First-principles data

formula, symmetry, case, functional, N(E) within ~0.4 eV of E_F [states/eV per atom]
AlIn2Zr, No. 139, "Ga-for-Al substitution (Ga_Al), sublattice concentration 1/9", r2SCAN+SOC, 0.320
YHf5N6, C2/m, "neutral N vacancy (site 2 of 2), 36-atom cell", r2SCAN, 0.297
Fe4YP12, No. 204, "Se-for-P substitution (Se_P), Se doping level: 4.17%", BEEF-vdW, 0.495
AgPd3La2P4, No. 115, "As-for-P substitution (As_P) (site 3 of 3), As doping level: 12.5%", r2SCAN, 0.305